MgCdSSe [P4/mmm] / LDA / density of states within about 0.2 eV of the Fermi level 0.117 states/eV per atom
Nb6O [C2/m], F substituting for O, 1 in 4 / SevenNet-0 (machine-learned potential) / substitution energy 1.09 eV